Calculated properties

Task: estimate the r²SCAN+rVV10 result for the (111̄) GeNTe surface (#12) (terminated by Te over Ge, from the bulk band edges).
Answer: ionization energy 4.47 eV

Q: What does r2SCAN meta-GGA give for the (110) BeS₄Zn₃ surface (#121) (terminated by S over 2 Zn, from the bulk band edges)?
A: The ionization energy is 6.36 eV.

Task: estimate the r²SCAN+U result for the (01-15) surface of Ba2MnB6O12 (R-3) (ending in O over O, O and B, from the bulk band edges).
Answer: ionization energy 5.14 eV

Task: estimate the HSE06 hybrid DFT result for the (101) surface of ZnBeTe2 (I-42d) (ending in half a plane of Te over Zn, from the bulk band edges).
Answer: ionization energy 6.14 eV